Calculated properties

LAK on r2SCAN geometries run on amorphous In-Ga-Zn-O (In:Ga:Zn = 4:1:1), Zn atom (bonded to 4 O at 1.90 to 2.39 Å), pristine structure from quench run 1 (remark: such values missed their lab check; a learned potential made the glass) finished: C_Q(⁶⁷Zn) = 33.7 MHz
r2SCAN run on hexagonal gallium nitride, germanium–lithium defect pair (Ge_Ga–Li_Ga), charge -1, Cs symmetry, atom: the defect's Li, with 4 N as neighbours finished: largest principal self-force constant with all other atoms frozen = 6.17 eV/Å², on-site IFC (intermediate axis, other atoms fixed) = 5.81 eV/Å², smallest eigenvalue of the on-site force-constant matrix with all other atoms held fixed = 5.17 eV/Å²
r2SCAN+rVV10 run on a free-standing (001) film of 6 cation layers cut from polar orthorhombic (Pca21) Hf0.5Zr0.5O2, polar axis c, Hf and Zr in alternate planes, with 2 × (O replaced by NH) on each face per 26 Å² cell, faces named by its polarization as cut (remark: not checked against measurements; the film left that phase as it relaxed, and what it became depends on the search) finished: eff. coordination no., cation layer 1 from the positive-polarization side = 5.0, eff. coordination no., cation layer 2 from the positive-polarization side = 6.6, eff. coordination no., cation layer 3 from the positive-polarization side = 6.7, eff. coordination no., cation layer 4 from the positive-polarization side = 6.7, eff. coordination no., cation layer 5 from the positive-polarization side = 6.6, eff. coordination no., cation layer 6 from the positive-polarization side = 5.0
r2SCAN+rVV10 run on α-PbO₂-structured TiO₂ with 1 Y_Ti and 1 Ta_Ti substitutions in 8 formula units, most favorable arrangement found, C2 symmetry, no external stress (remark: not checked against measurements; the α-PbO2-type cell is partly reconstructed; the α-PbO2-type cell's phonons weren't tested) finished: lattice constant along the shortest axis = 4.645 Å, middle lattice parameter = 4.975 Å, longest unit-cell edge = 5.421 Å, V_cell/Z = 31.26 Å^3, maximum displacement from an ideal lattice site = 0.69 Å
HSE06 on r2SCAN geometries run on amorphous In-Ga-Zn-O (In:Ga:Zn = 3:1:1), In atom (neighbours O at 2.14, 2.14, 2.15, 2.18 and 2.22 Å; nearest metal Zn at 3.02 Å; 4.5 Å from the defect) at an O vacancy (charge +1; the missing O was bonded to 3 In and 1 Zn; nearest metals In at 2.1 Å, In at 2.3 Å, Zn at 2.6 Å, In at 2.7 Å and Zn at 2.9 Å) (remark: not checked against measurements; a learned potential made the glass; it may ionize in a larger cell; this method's Ga and In couplings were 30 to 70% too small in two measured radicals; the isotropic part lacks core polarization; this form is never the stable one in HSE06) finished: ¹¹⁵In Fermi contact hyperfine coupling = 157 MHz, ¹¹⁵In HFCC (smallest-magnitude principal component) = 156 MHz, A_mid(¹¹⁵In) (hyperfine principal value of intermediate magnitude) = 157 MHz, ¹¹⁵In hyperfine interaction along the principal axis of strongest coupling = 157 MHz
HSE06 run on 4H-SiC (P63mc), interstitial B, 4H polytype, charge 0, spin 1/2, about Cs symmetry, nucleus: Si with 3 C at 1.86 to 1.87 Å and 1 B at 1.87 Å, 2.88 Å from the atom with the most spin (remark: this charge is never the stable one; the isotropic part lacks core polarization) finished: ²⁹Si isotropic hyperfine coupling constant = -130 MHz, anisotropic ²⁹Si hyperfine constant b (A∥ = a + 2b) = -13.3 MHz
r2SCAN+rVV10 run on TiN(111) with a full monolayer of O at the next-layer N lattice sites and 1/3 ML H bonded to O, reaction O-H* + MoCl5 → O-MoCl4* + HCl at a full inhibitor layer of trimethoxy(propyl)silane (bound by Si(nPr)(OMe)3 + H* → SiC5H13O2* + CH4O; 1.8 per nm²), less one molecule per cell,, cell footprint 1.62 nm² finished: d_TS(H–Cl), reacting atoms = 1.32 Å, d_TS(Mo–O), reacting atoms = 2.60 Å, d_TS(O–H), reacting atoms = 1.85 Å, d_TS(Mo–Cl), reacting atoms = 2.62 Å
HISS + one-dimensional multiphonon theory with HSE06 coupling run on monoclinic gallium oxide, lithium-for-gallium substitution, Ga site surrounded by 4 O atoms averaging 1.84 Å away, m_tot(q = -1) = 1 μB, m_tot(q = -2) = 0 μB, q = -2 not in its ground-state configuration (remark: depends on where the coupling is taken; such values missed their lab check badly, and real capture can be far faster) finished: direct multiphonon-emission cross section for conduction-band electron capture at 300 K, q = -1 = 1.4e-23 cm²
HSE06 ΔSCF on r2SCAN+rVV10 geometries run on Si₀.₅Ge₀.₅(100) with OH and H coadsorbed at the Si and Ge sites, respectively, of every dimer, on alternate sides of the row, In atom (in C2H6In; bonded to 2 C, and to O and Ge of the surface) of reacted InMe3 (split into C2H6In (on Ge and O) and CH3 (on Si)), surface coverage 0.82 nm⁻² (remark: its lab check passed, but had no case like this; one random arrangement of the alloy; its calibration, in a metal, may not carry over; other products may be lower) finished: In 3d5/2 XPS binding energy referred to the vacuum level of the surface before adsorption and calibrated to a single measured peak = 448.85 eV
RPBE run on interstitial C at the coincidence interface of C54 TiSi2(001) with bcc Ta(110), 1.18 nm² of interface per impurity atom, 6:15 surface cell coincidence, in-plane misorientation 10.7°, Ta slab strained by 1.6% and 0.2%, a axis shortest and c axis longest (remark: not checked against measurements; an idealized interface, with no sites tried inside the Ta) finished: E_seg,min (bulk interstitial reference in TiSi₂, negative = bound) = -3.13 eV
HSE06-D3(BJ)//r2SCAN+rVV10 run on otherwise H-covered Si(110), reaction Si2H5* + H* → SiH2* + SiH4(g) (elimination from an adsorbed fragment; the group's SiH3 leaves with the other site's H, and its Si atom bonds to that site) at two bonded surface atoms (Si-Si2H5 and Si-H), 1.25 nm² cell (remark: its k-points omit Γ, so the gap may be too wide) finished: lowest unoccupied energy level of the product slab with respect to vacuum, without any gaseous by-product = -2.98 eV
a collision-limit estimate on CCSD(T)//PBE0-D3(BJ) run on the gas-phase reaction SnH3(OiPr) → SnH3 + OiPr (remark: not checked against measurements) finished: upper limit of log10 k∞ (k∞ in s⁻¹) at 200 °C = -18.7, upper limit of log10 k∞ (k∞ in s⁻¹) at 300 °C = -12.2, upper limit of log10 k∞ (k∞ in s⁻¹) at 400 °C = -7.7
r2SCAN with HSE06 band edges run on t-hafnium oxide, chromium-for-hafnium substitution (remark: less sure for a partly filled d or f shell; a charge may not be stable; the host's gap may be too narrow; this method missed its lab check) finished: (2+/1+) level relative to the valence band maximum = 1.68 eV, (2+/1+) level's depth below the conduction band minimum = 4.69 eV, (1+/0) level relative to the valence band maximum = 1.79 eV, donor ionization energy (1+/0) = 4.57 eV
HSE06 + transition-state theory with r2SCAN prefactors run on hydrogen interstitial (H_i) in a-InGaZnO₄ quenched at a rate of 270 K/ps, sample-averaged (remark: a learned potential made the glass; the activation energy is too high, to judge by measurements) finished: base-10 logarithm of the defect diffusivity in cm²/s at 100 °C in the +1 charge state = -19.1, base-10 logarithm of the defect diffusivity in cm²/s at 200 °C in the +1 charge state = -15.3, base-10 logarithm of the defect diffusivity in cm²/s at 300 °C in the +1 charge state = -12.9, base-10 logarithm of the defect diffusivity in cm²/s at 400 °C in the +1 charge state = -11.2
HSE06 run on monoclinic zirconia, platinum-for-zirconium substitution, lowest-energy configuration for each charge state (remark: not checked against measurements) finished: change in defect formation energy at -1.5% volumetric strain under hydrostatic deformation, charge state 0 = -16 meV, change in defect formation energy at +1.5% volumetric strain under hydrostatic deformation, charge state 0 = 24 meV, formation energy at -2% (001) biaxial strain relative to the unstrained crystal, q = 0 = -196 meV, formation energy at +2% (001) biaxial strain relative to the unstrained crystal, q = 0 = 159 meV, formation energy relative to the unstrained crystal at -1% strain under [100] uniaxial stress, defect charge 0 = 5 meV, formation energy relative to the unstrained crystal at +1% strain under [100] uniaxial stress, defect charge 0 = -3 meV
r2SCAN run on Re (rhenium) (P6₃/mmc), gallium on a rhenium site at an I2-type (0001) stacking fault (remark: not checked against measurements; the reference site may not be converged) finished: ΔE_seg (site adjacent to the fault plane, nearest position, negative = segregation favored) = 0.177 eV, minimum segregation energy among sites near the fault, negative if attractive = -0.002 eV
LDA run on tetragonal (P42/nmc) ZrO2 with La on 12.5% of the cation sites and compensating vacancies on 3.12% of the O sites, with the dopants filling adjacent cation planes in turn, normal to the polar phase's a axis, fully relaxed Zr₂₈La₄O₆₂ supercell (remark: not checked against measurements; the tetragonal cell is distorted, and is tetragonal only on average) finished: calculated band gap E_g (counting any defect levels) = 3.89 eV
rev-vdW-DF2 run on reaction RuI* → Ru* + I* on Ru/Si-terminated CsCl-type RuSi(110) (remark: this method missed its lab check) finished: barrier height from the adsorbed reactant to the transition state = 0.51 eV
rev-vdW-DF2 run on CCHCHCCHC(ads) on I-precovered Rh(111) with an I areal density of 3.0 × 10^14 cm⁻², 1.01 nm² of surface per periodic cell (remark: this method missed its lab check on clean surfaces) finished: formation energy w.r.t. CH₄(g) + H₂(g) = 6.64 eV, ΔΔE_ads vs. clean surface (positive = weaker binding) = 0.51 eV
r2SCAN+rVV10 run on AlMe2Cl adsorbed on bare α-Al2O3(1-102), non-dissociative adsorption, θ = 0.82 nm⁻² finished: shortest Cl_ads–Al_surf bond distance = 2.33 Å, shortest C_ads–Al_surf bond distance = 2.12 Å, shortest Al_ads–O_surf bond distance = 1.91 Å, largest adsorption-induced change in Al-Cl bond length = 0.252 Å, largest adsorption-induced change in Al-C bond length = 0.204 Å
RPBE+D4 run on diffusion of the Si vacancy along the coincidence interface of C54 TiSi2(001) with two sheets of graphene, matched at 1:4 surface cells, rotated by 0.1°, graphene strained by -2.8% and -3.4%, with a the shortest axis and c the longest (remark: the same calculation in r2SCAN missed its lab check; an idealized interface; its dispersion energy is unsure) finished: segregation energy relative to the same defect in bulk TiSi₂ (negative = favourable) = -2.22 eV
r2SCAN + T-matrix and Boltzmann transport run on zincblende indium phosphide (F-43m), oxygen-for-phosphorus substitution, defect charge -1, concentration 1e20 cm⁻³, carrier-phonon scattering not included (remark: this method missed its lab check on dopants that give free carriers; the defect's scattering is probably a little low) finished: mean defect scattering rate of 0.5 THz phonons = 0.094 ns⁻¹, mean defect scattering rate of 1 THz phonons = 2.5 ns⁻¹, mean defect scattering rate of 1.5 THz phonons = 42 ns⁻¹, mean defect scattering rate of 2 THz phonons = 64 ns⁻¹, mean defect scattering rate of 3 THz phonons = 41 ns⁻¹
r2SCAN+rVV10 run on Hf-substituted wurtzite Zn₀.₆₇Mg₀.₃₃O (cation-site fraction 2.08%) with compensating cation vacancies (cation-site fraction 2.08%), σ = 0, single SQS configuration, Zn₃₀Mg₁₆HfO₄₈ (remark: not checked against measurements) finished: unit-cell edge length a = 3.267 Å, c-axis lattice parameter = 5.075 Å
harmonic transition-state theory on rev-vdW-DF2 run on the reaction Ta(NH2)Cl3* → Ta(NH2)Cl2* + Cl* on N-terminated ε-TaN(10-11) (remark: this method missed its lab check on barriers; no saddle was found on the path) finished: 200 °C forward rate constant, log10(k/s⁻¹) = 13.0, 300 °C forward rate constant, log10(k/s⁻¹) = 13.1, 400 °C forward rate constant, log10(k/s⁻¹) = 13.1, log10 of the backward rate constant in site⁻¹ s⁻¹ at 300 °C and unit coverages = 7.6
r2SCAN+rVV10 run on wurtzite AlN with Lu on 16.7% of the cation sites, (0001) film at -2% biaxial strain, one quasi-random Al40Lu8N48 cell finished: calculated density = 4.970 g/cm³, effective polar phonon frequency perpendicular to the c axis = 650 cm-1, effective polar optical phonon frequency parallel to the c axis = 577 cm-1
BEEF-vdW on rescaled rev-vdW-DF2 geometries run on Mo₃Si(110) slab with one Al atom substituted at the Mo site 2.4 Å below its Si-terminated surface (remark: the same calculation in rev-vdW-DF2 missed its lab check on pure metals) finished: E_f(Al_Mo) with respect to solid Al and Mo = 0.64 eV, seg. energy (ref. like site at depth 4.1 Å, negative favors this site) = -0.07 eV
rev-vdW-DF2 run on atomic Ni adsorbed on Al/Ni-terminated NiAl(110) precovered with 4.3 CN per nm², 0.94 nm² of surface per periodic cell (remark: the search may have missed a lower arrangement of the layer) finished: Bader charge on the adsorbate (net) = 0.02 e, work function change upon adsorption, ΔΦ = 0.04 eV, largest harmonic frequency of the adsorbed species = 344 cm-1
r2SCAN with HSE06 band edges run on wurtzite aluminum nitride (P6₃mc), arsenic-for-nitrogen substitution, dopant-favourable growth limit, (Δμ_As, Δμ_N) = (-1.25, -3.26) eV with respect to the elements (remark: an unsure finite-size correction; not checked against measurements) finished: formation energy at the VBM for charge state +6 = 0.62 eV, formation energy at the VBM for charge state +4 = 1.18 eV, formation energy at the VBM for charge state +3 = 1.15 eV
r2SCAN run on amorphous In-Ga-Zn-O (In:Ga:Zn = 1:3:2), O atom (bonded to 1 In, 1 Ga and 2 Zn; 2.58 Å from the defect) at an O vacancy holding two H (charge 0; as two H on metals; the missing O was bonded to 1 Ga and 3 Zn; nearest metals Ga at 1.8 Å, Zn at 2.0 Å, Zn at 2.2 Å, Zn at 2.2 Å and Ga at 3.0 Å) (remark: such values missed their lab check; a learned potential made the glass; the sign means little, as η is near 1) finished: ¹⁷O C_Q = 3.26 MHz, quadrupolar asymmetry parameter η_Q = 0.97
rev-vdW-DF2 run on gaseous Sn(C4H10Se)2Cl4 (C4H10Se has SMILES CC[Se]CC), from the crystal with space group P21/c, 2 formula units per primitive cell finished: permanent dipole moment = 1.32 D, lowest harmonic frequency ω_min = 17 cm-1, average Sn–Cl bond length = 2.448 Å, average Sn–Se bond length = 2.787 Å
LAK on r2SCAN geometries run on amorphous InGaO_x (In/Ga = 1/2), O vacancy holding one H (charge 0; as H on metal; the missing O was bonded to 2 In and 1 Ga; nearest metals In at 1.8 Å, Ga at 1.9 Å, In at 2.4 Å, Ga at 3.2 Å and Ga at 3.3 Å) (remark: not checked against measurements; a learned potential made the glass; it may ionize in a larger cell; this form is never the stable one in HSE06) finished: square root of the second central moment of the full EPR spectrum due to In, Ga and H hyperfine interactions = 158.3 mT, rms width of the whole ESR spectrum from In, Ga and H hyperfine coupling with the dominant nucleus omitted = 112.1 mT, fractional spin participation ratio in a supercell of approximately 180 atoms = 0.039
transition-state theory on r2SCAN+rVV10 run on bare W(110), reaction [C4H7O]* + Hf(OtBu)4 → OtBu* + [C4H7O]Hf(OtBu)3* (Hf(OtBu)4 = tetrakis(tert-butoxo)hafnium) at a full inhibitor layer of butanal (bound by butanal → C4H7O* + ½ H2; 4.0 per nm²), less one molecule per cell,, 1.48 nm² cell, gas at 10 Pa (remark: not checked against measurements; from a constrained structure, not a true saddle; the final products' energy is unknown; with estimated vibrations) finished: log10 of the net rate per site in s⁻¹ at 150 °C, ignoring competing reactions = -27.7, log10 of the net rate per site in s⁻¹ at 250 °C, ignoring competing reactions = -23.8, log10 of the net rate per site in s⁻¹ at 350 °C, ignoring competing reactions = -21.1